Q: What does HSE06 (relaxed in HSE06) give for interstitial hydrogen in amorphous indium gallium magnesium oxide (In:Ga:Mg = 1:1:1) (Δμ = 0 relative to ½H2, E_F = CBM, sample 4 with 154 atoms) (remark: a learned potential made the glass; the activation energy is too high, to judge by measurements on In-Ga-Zn oxides)?
A: The lowest formation energy plus long-range migration barrier (charge +1) is 0.71 eV.